DFT results

## InRhF6 (space group #12)
r2SCAN+D3(BJ) results
formation energy per atom: -2.23 eV/atom